When a Si dangling bond back-bonded to three C atoms near the interface of SiO2 on the polar faces of 4H-SiC (model 3) (0.6 Å into the 4H-SiC from interface 1, the Si face, (0001), of 4H-SiC against SiO2, total charge 0, reaction: Si• + HF → Si-F + H) is calculated with HSE (remark: one path at one site in one model; the released atom ends up bonded, not free; not checked against measurements), the initial-state energy, EIS, with the lone neutral dangling bond and HF in the gas phase as the energy zero is -0.11 eV, the ETS − E(DB⁰) − E(HF, gas) is 1.08 eV and the EFS − E(DB⁰) − E(HF, gas) is -2.68 eV.
We ran HISS on a Ge dangling bond (backed by three O) near the interface of GeO2 on Ge(001) (3.7 Å into the amorphous GeO2 from interface 2, total charge 0, reaction: Ge• + HF → Ge-F + H) (remark: one path at one site in one model; not checked against measurements) and found that its initial-state energy, EIS, with the lone neutral dangling bond and HF in the gas phase as the energy zero is -0.41 eV, its EFS − E(DB⁰) − E(HF, gas) is 0.67 eV and its ΔE of reaction, isolated reactants to isolated products is 0.60 eV.